DFT results

At the r2SCAN level, InGa2PAs2 in Imm2 shows an average electron effective mass of 0.06 mₑ. According to vdW-DF-cx, a two-dimensional structure of Mo2S3Se (ε_biax = +0.5% in plane) has an average electron effective mass of 0.51 mₑ. At the PBEsol level, AgMg2GaSe4 in Pmn2_1 (ε_biax = +2.4% in the (010) plane) shows an average electron effective mass of 0.13 mₑ. According to mBJ, SnSi3 in P3 (on the lattice of GeSi3) has an average electron effective mass of 0.29 mₑ. At the PBE level, β-Sn3N4 (remark: doubtful: the gap is so narrow that the bands may be inverted) shows an average electron effective mass of 0.09 mₑ. At the rSCAN level, Rb2NaSbCl6 in Fm-3m shows an average electron effective mass of 0.59 mₑ. According to GLLB-SC, Sr2PbTiO6 in P4mm (+1% uniaxial strain along [100]) has an average electron effective mass of 0.35 mₑ. At the r2SCAN level, CdHgBe2S4 in P3m1 shows an average electron effective mass of 0.22 mₑ. At the PBE level, KAgIn2Se4 in I-4 shows an average electron effective mass of 0.12 mₑ. According to PBE, HfGeO4 in P-42_1m has an average electron effective mass of 0.42 mₑ. According to optB88-vdW, LiH2N in P4_2/ncm has an average electron effective mass of 0.51 mₑ. According to PBE+D3(BJ), W4S5Te3 in Cm (ε_biax = -1.2% in the (100) plane) has an average electron effective mass of 0.48 mₑ.